Simulation summary

MgSiAsP (space group I2$_1$2$_1$2$_1$, No. 24) by TASK -> calculated direct–fundamental bandgap difference (TASK) 0.00 eV